Crystal & System & Functional & Remark & Result \\
\hline
Si(111), with one H on each top Si atom & etch step (*Si)3SiH + MeOH(g) → (*Si)3Si(OCH3) + H2(g) (MeOH replacing H), 1.15 nm² cell & transition-state theory on rev-vdW-DF2//r²SCAN+rVV10 & r2SCAN+rVV10 missed its lab check on barriers & log10 r (r in s⁻¹ per free site) from the gas phase at 1 Torr, 25 °C -18.1; log10 r (r in s⁻¹ per free site) from the gas phase at 1 Torr, 250 °C -9.7; log10 r (r in s⁻¹ per free site) from the gas phase at 1 Torr, 600 °C -5.1; log10 of the first-order rate constant in s⁻¹ for reaction of the adsorbed reactant at 25 °C -10.2; log10 of the first-order rate constant in s⁻¹ for reaction of the adsorbed reactant at 250 °C -1.0 \\
α-cristobalite SiO$_2$(101) with a single-silanol surface concentration of 4.9 × 10¹⁴ cm⁻² & reaction O-SiH2(NEt2)* + NH2 → O-SiH(NEt2)* + NH3 (hydrogen abstraction by a radical; following O-H* + SiH2(NEt2)2 → O-SiH2(NEt2)* + HNEt2; the grafted Si is bonded to one O of the surface), 1.63 nm² supercell & transition-state theory on rev-vdW-DF2//r²SCAN+rVV10 & not checked against measurements; depends by tenths of an eV on whether the radical is hydrogen-bonded; depends on whether the radical takes a hydrogen bond & log10 of the barrier-crossing rate in s⁻¹ per vacant site from the gas phase at 400 °C and 1 Torr 5.0 \\
fluorinated m-HfO$_2$(-111) with 18.3 F/nm² & ligand transfer F* + Zn(C2H5)2 → C2H5* + ZnF(C2H5), which hands C2H5 to a top Hf atom (originally bonded to 5 F and 3 O), 1.31 nm² surface cell & transition-state theory on HSE06-D3(BJ)//r²SCAN+rVV10 & r2SCAN+rVV10 missed its lab check on barriers; a higher saddle may lie on the way; the products lie above the transition state; the starting site has a lower form; the surface is metastable, as it has a lower form & log10 r (r in s⁻¹ per free site) from the gas phase at 1 Torr, 350 °C 4.3; log10 of the first-order rate constant in s⁻¹ for reaction of the adsorbed reactant at 150 °C 10.9; log10 of the first-order rate constant in s⁻¹ for reaction of the adsorbed reactant at 250 °C 11.2; log10 of the first-order rate constant in s⁻¹ for reaction of the adsorbed reactant at 350 °C 11.4 \\
otherwise H-passivated Si(110) surface & reaction Si2H6(g) → Si2H5* + H* (dissociative adsorption; Si2H5 goes to the Ge atom and H to the Si atom) at two bonded surface atoms (bare Si and bare Ge), 1.25 nm² surface cell & transition-state theory on HSE06-D3(BJ)//r²SCAN+rVV10 with a ωB97M-V cluster correction & r2SCAN+rVV10 missed its lab check on barriers & log10 r (r in s⁻¹ per free site), from the gas phase at 1 Torr and 400 °C 1.3; log10 r (r in s⁻¹ per free site), from the gas phase at 1 Torr and 600 °C 1.4; log10 r (r in s⁻¹ per free site), from the gas phase at 1 Torr and 800 °C 1.5; log10 r (r in s⁻¹ per free site), from the gas phase at 1 Torr and 1000 °C 1.6; log₁₀ of the first-order rate constant for reaction from the adsorbed state, in s⁻¹, at 400 °C 8.5; log₁₀ of the first-order rate constant for reaction from the adsorbed state, in s⁻¹, at 600 °C 9.4 \\